compound	case	functional	Wiberg bond index of the Ge–Si bond to the leaving group	net atomic charge of the germanium centre from intrinsic atomic orbitals [e]	IAO partial charge of the leaving silicon atom [e]	Wiberg bond index (WBI) for the incipient Ge–O bond
transition state in the aqueous oxidation of the Ge-Si bond of GeH3-SiH3 (a cluster model of SiGe) by peracetic acid with HF	3 further explicit waters, etchant at 1 mol/L, its parts already together, one-step oxidation; at this point: Ge-O forms, Si-O forms, Ge-Si breaks, O-O breaks and H transfer	ωB97M-V/SMD//B3LYP-D4	0.75	0.18	0.64	0.15